Crystal  Space group  Case  Functional  Minimum optical phonon frequency ω<sub>min</sub> at the Γ point (imaginary modes negative) [cm⁻¹]
hexagonal HfWAl  P-6m2  -  r²SCAN  -68.58
tetragonal NaMgAs  P4/nmm  under biaxial strain of +1.2% in the (001) plane  SevenNet-0+D3(BJ) (machine-learned potential)  91.74
monoclinic NiPdSi<sub>2</sub>  P2<sub>1</sub>  -  PET-OMat-S (machine-learned potential)  77.38
tetragonal Ga<sub>2</sub>AlSb<sub>3</sub>  I-4m2  under biaxial strain of -2% in the (001) plane  MACE-MPA-0 (machine-learned potential)  54.93